$\mathrm{Pt_{Ge}}$ in zincblende Ge$_{0.5}$Si$_{0.5}$ was studied in DD-RSH-CAM, where its distance from the Pt atom to its nearest neighbour, Si (charge -2) equals 2.27 Å and its displacement of the Pt atom from the lattice site (charge -2) equals 0.11 Å.

Pt on C's site in 4H-SiC (P63mc) (on the 2a site with 4 Si neighbours at a mean 1.89 Å) was studied in DD-RSH-CAM, where its distance from the Pt atom to its nearest neighbour, Si (charge -1) equals 2.22 Å and its displacement of the Pt atom from the lattice site (charge -1) equals 0.41 Å.